Calculations on 2H-WS2:I (P63/mmc, [I] = 7.7×10²⁰ cm⁻³, 2.08% of S sites) (layered bulk, periodic dopants (q = 0), undoped r2SCAN+rVV10 cell, w/o SOC) with r²SCAN on r²SCAN+rVV10 geometries (remark: not checked against measurements; its carriers are neither clearly free nor bound) yield an electron–dopant coupling strength (RMS matrix element × cell volume, Δk = 0.66 Å⁻¹, 0.00 eV from the CB edge) of 63 eV Å³.

With LAK on r²SCAN geometries, we obtain for Zn2SnO4 (P4122) with a 6.25% Ce fraction on the Sn sublattice (7.7×10²⁰ cm⁻³) (non-SOC calculation, ordered array of neutral impurities, host at its undoped r2SCAN lattice constants) (remark: not checked against measurements) an electron–dopant coupling strength (RMS matrix element × cell volume, Δk = 0.63 Å⁻¹, 1.11 eV from the CB edge) of 38 eV Å³.

Calculations on tellurium-doped 2H-WSe2 (P63/mmc) at a doping concentration of 2.0×10²¹ cm⁻³ (6.25% of Se sites) (layered bulk, periodic dopants (q = 0), undoped r2SCAN+rVV10 cell, w/o SOC) with LAK on r²SCAN+rVV10 geometries (remark: not checked against measurements) yield an electron–dopant coupling strength (RMS matrix element × cell volume, Δk = 1.10 Å⁻¹, 0.03 eV from the CB edge) of 11 eV Å³.

Calculations on InGaZnO4 (space group R3m) with 4% Ti substitution on the Zn sublattice (4.9×10²⁰ cm⁻³) (layered Ga/Zn ordering, periodically repeated neutral impurities, r2SCAN lattice of the pure host crystal, spin-orbit coupling not included) with LAK on r²SCAN geometries (remark: not checked against measurements) yield an electron–dopant coupling strength (RMS matrix element × cell volume, Δk = 0.50 Å⁻¹, 0.80 eV from the CB edge) of 38 eV Å³.